Calculated properties

According to LAK on r2SCAN geometries, an O atom (bonded to 4 In; 3.77 Å from the defect) at an O vacancy (charge +2; the missing O was bonded to 2 In and 2 Zn; nearest metals In at 2.0 Å, Zn at 2.2 Å, Zn at 2.3 Å, Ga at 3.4 Å and Ga at 3.8 Å) in low-density amorphous InGaZnO4 (5.24 g/cm³) (remark: such values missed their lab check; a learned potential made the glass; includes a lasting rearrangement of the glass) has a quadrupole coupling C_Q of ¹⁷O of 1.45 MHz.

At the transition-state theory on r2SCAN+rVV10 level, dicarbonyl(cyclopentadienyl)(ethyl)ruthenium adsorbed on methylated a-SiO2 representing SiOCH, with surface densities of 2.8 nm⁻² for Si-CH3 and 1.4 nm⁻² for OH (1.45 nm² cell) (remark: not checked against measurements; one patch of a glass that a learned potential made; the slab may have a lower form) shows a Arrhenius activation energy of molecular desorption (250 °C) of 0.65 eV, a log10 of the prefactor of molecular desorption in s⁻¹ (250 °C) of 18.4, a log10 of the rate constant of molecular desorption in s⁻¹ (150 °C) of 10.6, a log10 of the rate constant of molecular desorption in s⁻¹ (250 °C) of 12.1 and a log10 of the rate constant of molecular desorption in s⁻¹ (350 °C) of 13.1.

According to r2SCAN+rVV10//rev-vdW-DF2, dissociation of adsorbed cyclo[C(CH(CH2)2)CCHC(CH3)(O)CCH] into cyclo[C(CH(CH)(CH2))CCHC(CH3)(O)CCH]* and H* on Ru(10-15) (remark: not checked against measurements) has a reaction energy (each species adsorbed separately) of -0.43 eV.

At the HSE06 on r2SCAN+rVV10 geometries level, m-HfO2 (P21/c) (clamped to the polar phase's (001) plane at -3% biaxial strain, in its own lowest orientation) (remark: not checked against measurements) shows a highest filled level relative to the polar Pca21 film's (aligned at the anions) of -0.12 eV and a lowest empty level relative to the polar Pca21 film's (aligned at the anions) of -0.45 eV.

At the r2SCAN+rVV10 level, the reaction AsH2* + H* → AsH* + H2(g) (elimination from an adsorbed fragment; the group's H leaves with the other site's H) at two bonded surface atoms (Si-AsH2 and Si-H) on otherwise hydrogen-terminated Si(110) surface (1.25 nm² cell) (remark: not checked against measurements; a spin crossing wasn't calculated; the path's product lies well above the lowest) shows a reverse barrier (from the adsorbed products) of 0.07 eV.

According to optB88-vdW//rev-vdW-DF2, adsorbed cyclo-C(CCH2)CHCH(O)CHCHCH on the (111) surface of molybdenum (remark: the same calculation in rev-vdW-DF2 missed its lab check) has a formation energy (against CH4(g), H2O(g) and H2(g)) of 6.24 eV.

At the transition-state theory on r2SCAN+rVV10 level, the reaction O-[C4H12NSi]* + Hf(NMe2)4 → O-Hf(NMe2)3* + [C4H12NSi]NMe2 (Hf(NMe2)4 = tetrakis(dimethylamido)hafnium) at a full inhibitor layer of bis(dimethylamino)dimethylsilane (bound by SiMe2(NMe2)2 + H* → SiC4H12N* + C2H7N; 1.8 per nm²) on non-crystalline Al2O3 with 7.2 surface OH groups per square nanometer (1.11 nm² cell, gas at 10 Pa) (remark: not checked against measurements; from a constrained structure, not a true saddle; one patch of a glass that a learned potential made; the slab has a lower form; with estimated vibrations) shows a log10 of the prefactor of the reaction from the adsorbed state in s⁻¹ (250 °C) of 8.2 and a log10 of the rate constant of the reaction from the adsorbed state in s⁻¹ (250 °C) of -11.0.